Calculations on an ultrathin sheet of InSb$_{3}$S$_{6}$ [P2$_{1}$/m, #11] (thickness 1 layer) with rVV10 yield an electron affinity of 4.7 eV.
With r2SCAN meta-GGA, we obtain for ordered In$_{0.5}$Al$_{0.5}$Sb(11-20) [R3m, #160] (film thickness 9.0 Å) an electron affinity of 3.9 eV.
Calculations on Si$_{2}$CGe(100) [Fmm2, #42] (film thickness 12.2 Å) with DFT (PBEsol) yield an electron affinity of 4.2 eV.
With HSE06 hybrid DFT, we obtain for wolframite-type nickel(II) molybdate(001) [P2/c, #13] (film thickness 9.7 Å) (remark: not the ground state) an electron affinity of 5.0 eV.
Calculations on the (110) surface of Rb2NaRhF6 [Fm-3m] (9.0 Å film) with HISS yield an electron affinity of 2.3 eV.
Calculations on the (10-11) surface of SrTa$_{2}$O$_{6}$ (strontium metatantalate) [P-31m, #162] (film thickness 10.4 Å) with r2SCAN+rVV10 yield an electron affinity of 2.6 eV.
With r2SCAN meta-GGA, we obtain for the (110) surface of BaMgGe [P213] (5.1 Å film) an electron affinity of 1.9 eV.
Calculations on an ultrathin sheet of Bi$_{2}$Pb$_{2}$S$_{5}$ [P-3m1, #164] (thickness 1 layer) with r2SCAN+rVV10 yield an electron affinity of 5.2 eV.
With SCAN+rVV10, we obtain for SnCdNaKS$_{4}$(100) [I-4, #82] (film thickness 7.0 Å) an electron affinity of 3.7 eV.
Calculations on Si$_{3}$Ge$_{2}$Sn(010) [Cm, #8] (film thickness: 6.0 Å, termination: H) with vdW-DF2 yield an electron affinity of 3.6 eV.
With r2SCAN+rVV10, we obtain for the (111) surface of vacancy-ordered double perovskite K2TiCl6 [Fm-3m] (5.6 Å film) an electron affinity of 4.6 eV.
With HSE06 hybrid DFT, we obtain for ordered GaP$_{0.5}$As$_{0.5}$(010) [P2$_{1}$/m, #11] (film thickness 9.8 Å) an electron affinity of 4.0 eV.
With r2SCAN meta-GGA, we obtain for CoPTe(001) [P2$_{1}$3, #198] (film thickness 11.5 Å) an electron affinity of 4.6 eV.
Calculations on Sr$_{4}$SbBr$_{5}$(010) [C2/m, #12] (film thickness 6.9 Å) with HISS yield an electron affinity of 2.6 eV.
Calculations on a sheet of Pt3S2Se4 with r2SCAN meta-GGA yield an electron affinity of 4.4 eV.
With r2SCAN+D3(BJ)-ATM+SOC, we obtain for the (11-20) surface of CsBr$_{3}$ (caesium tribromide) [R-3m, #166] (film thickness 12.8 Å) an electron affinity of 4.2 eV.